First-principles data

## Ga23Sn2As23 [Pmm2]
r²SCAN results
ΔE_f: -0.40 eV/atom

## Cs2Sb2TeS3 [P-1]
r2SCAN+rVV10 results
magnetization M: 0.00 μB per atom

## Cs3NaSe [Pm-3m], neutral Cs vacancy (V_Cs)
r2SCAN+rVV10 results
vacancy-induced change in total magnetic moment: 0.97 Bohr magnetons

## tungsten disulphide (WS2) [P-62c]
HSE06 results
calculated minimum vertical gap between the valence and conduction bands: 1.92 eV
measured: WS2 (P63/mmc): smallest direct gap = 2.0 eV (300 K, A exciton transition energy, exciton binding not added)

## Mg2CdTe3 [Cc]
HSEsol results
calculated minimum vertical gap between the valence and conduction bands: 2.64 eV
calculated electronic band gap E_g with SOC included: 2.35 eV
theoretical density: 4.51 g cm⁻³
energy relative to the most stable decomposition products: 2 meV per atom

## bismuth orthosilicate (Bi4Si3O12) [I-43d]
r²SCAN results
Fröhlich electron–LO-phonon coupling constant α for the conduction band: 4.49
Fröhlich polaron binding energy for electrons: 271.1 meV
hole Fröhlich coupling constant α: 3.95
large hole polaron binding energy: 236.3 meV
hole large-polaron effective mass: 4.062 m0
high-frequency dielectric constant ε_∞ used in the polaron model: 3.93

## KBaSrYTi4O12 [Imm2]
HSE06 results
magnetization M: 0.00 μB per atom

## V2Si4O13 [C2]
r2SCAN+U results
G: 24 GPa
Young's modulus (Y): 58 GPa

## Ta3InB3 [Cmcm]
r²SCAN results
ΔE_f: -0.63 eV/atom

## BaPbTi2O6 [I4mm]
the study of doping limits (r2SCAN, against HSE06's band edges) results
p-type doping limit above the VBM: 0.65 eV
CBM energy minus n-type Fermi-level pinning energy: 0.40 eV

## In4Sb3Se [I-42m]
r2SCAN+rVV10 results
bulk modulus: 42 GPa

## Be3Al2F12 [R-3c]
r²SCAN results
volume per atom: 12.3 Å3/atom

## ScCoP [Pnma]
r²SCAN results
magnetization M: 0.29 μB per atom

## Na3Al3Sb4 [I-43d]
r2SCAN+rVV10 results
theoretical density: 4.21 g cm⁻³
energy relative to the most stable decomposition products: 140 meV per atom
energy of cohesion: 2.83 eV/atom

## HgZnGa3As3Se2 [Cm]
DD-r2SCANH with spin-orbit coupling results
DD-r²SCANH direct–fundamental gap difference E_g,dir − E_g: 0.00 eV

## LaBO3 [P21/m]
HSE06 results
calculated E_g: 5.33 eV

## Pd4TlAs2 [R-3m]
r²SCAN results
magnetization M: 0.00 μB per atom

## MgPt8 [I4/mmm]
r²SCAN results
magnetization M: 0.00 μB per atom

## TiMoN4H2 [Pm]
HSE06 results
calculated E_g: 1.89 eV

## Fe8AuB8 [Immm]
r²SCAN results
volume per atom: 8.7 Å3/atom

## BeZnSi2As4 [P-42c], neutral Zn vacancy (V_Zn), Zn-rich growth conditions
r²SCAN results
energy of formation: 2.79 eV

## Zr6O11 [Pmm2]
r²SCAN results
volume per atom: 11.9 Å3/atom

## ScMnB4 [Cmmm]
r²SCAN results
magnetization M: 0.00 μB per atom

## MnCo2Si3 [Cmmm]
r²SCAN results
magnetization M: 0.19 μB per atom

## inverse-Heusler Sc2FeSi
r2SCAN+rVV10 results
ΔE_f: -0.19 eV/atom

## NiPt7 (100) surface [P-43m]
r²SCAN results
remark: on (100), next to Pt
energy barrier for dissociating gaseous H2O on the surface (r²SCAN): 0.30 eV
r2SCAN H2O* dissociation barrier: 0.73 eV
transition-state energy E_TS for dissociative adsorption of H2O (r²SCAN): 0.3 eV
adsorption energy ΔE_ads of H2O dissociated into neighboring fragments, calculated with r2SCAN: -0.52 eV

## Ti2Co2SnTe [I-42d]
r²SCAN results
ε_∞ (r2SCAN): 19.12

## Cu2InAlSe3S [P1]
HSE06 results
calculated E_g: 1.63 eV

## Ta27Se8S4 [C2/m]
r²SCAN results
volume per atom: 19.2 Å3/atom

## LiIrBe2 [Fm-3m]
r2SCAN+rVV10 results
bulk modulus: 149 GPa

## Ca16Y31AlO64 [R-3m]
r²SCAN results
ΔE_f: -3.61 eV/atom

## TiPt5Cu4 [Cmmm]
r²SCAN results
magnetization M: 0.00 μB per atom